Simulation summary

Within DFT-LDA, a neutral Al vacancy (site 3 of 3) in Ga2Al3As4Sb (Imm2) (30-atom cell, from the pure elements) (remark: doubtful: it includes the strain energy of another functional's geometry) is found to have a formation energy E_f of 4.21 eV.

Within DFT (PBEsol), the Br_Cl defect (site 2 of 3) in monoclinic Hg3HfS2Cl6 (P2_1/c) (site fraction 1/24) is found to have a cell length a of 6.894 angstrom, a b lattice parameter of 7.477 angstrom, a unit-cell edge length c of 12.93 angstrom, an average distance from the dopant site to its nearest neighbor of 2.628 angstrom and a lattice volume change on a per-atom basis of 0.452 %.

The Zr_Ta^{0} defect in orthorhombic ZrTiTa2Si8 (Amm2) (36-atom supercell, elemental reference states) was studied in DFT (PBEsol) (remark: doubtful: it relaxed to a cell whose proportions differ from the given one's by over 8%), where its formation energy E_f equals -1.15 eV.

The (1 1 0) facet of orthorhombic Li2SiO3 (Cmc2_1) (film 9.3 angstroms in thickness) was studied in HSE06@PBE, where its ionization potential (IP) equals 7.03 eV.

Within DFT (PBEsol), the Pt_Sn^{0} defect in hexagonal La2Pt3Sn (P6_3/mmc) (36 atoms per supercell) is found to have a near-Fermi-level density of states (DOS, window half-width ≈ 0.4 eV) of 0.727 states/eV per atom.

A neutral Te interstitial in MgZn6Te7 (R3m) (42-atom cell, from the pure elements) was studied in PET-MAD-S 1.6+D3(BJ) (machine-learned potential), where its formation energy E_f equals 1.88 eV.

Within rMS-RPBEl, a 2D sheet of rhombohedral Sb2S2Te (R-3m) (3L) is found to have a calculated band gap of 1.02 eV.

KNa2YBrCl5 (P1) was studied in HSE06 hybrid DFT, where its theoretical density equals 2.414 g/cc, its average nearest-neighbour interatomic distance equals 2.729 angstrom, its cell length a equals 7.179 angstrom, its b lattice parameter equals 7.223 angstrom, its unit-cell edge length c equals 7.727 angstrom and its mean separation ⟨d⟩ between chlorine and its 4 closest neighbors equals 2.885 angstrom.

A 2D sheet of tetragonal Eu3Bi2S4F4 (I4/mmm) (2L) was studied in HSE06+D3(BJ), where its electron work function equals 3.33 eV.

Within HSE06 hybrid DFT, the V_Ta^{0} defect in orthorhombic Hf3TaN4 (Pmm2) (32-atom supercell, elemental reference states) (remark: doubtful: it includes the strain energy of another functional's geometry) is found to have a formation energy E_f of 2.23 eV.

Within DFT (PBEsol), the As_S defect (site 1 of 4) in trigonal HgZn5S4Se2 (P3m1) (site fraction 1/16) (remark: doubtful) is found to have a cell spin magnetic moment of 0.425 μ_B and a largest atomic spin magnetic moment of 0.066 μ_B.

Within GAM, the Zn_Al defect (next to 6 Ni) in trigonal Pt2Ni2Cu2Al9 (P-3m1) (site fraction 1/27) is found to have a substitutional energy of 0.61 eV.

Within r2SCAN meta-GGA, the (1 0 1) facet of tetragonal TaNb2Si2 (P4/mbm) (film 12.3 angstroms in thickness) is found to have a surface energy of 2.60 J/m2.

The (11-20) facet of rhombohedral Pb3SnO6 (R-3) (film 5.9 angstroms in thickness) was studied in HSE06 hybrid DFT, where its calculated min. direct gap equals 2.589 eV.

orthorhombic BaSr3V2O8 (Amm2) was studied in vdW-DF, where its net magnetization equals 0.13 μ_B/atom.

Within PET-OMat-S (machine-learned potential), monoclinic KAlSeS (C2) is found to have a ΔEf of -1.22 eV/atom.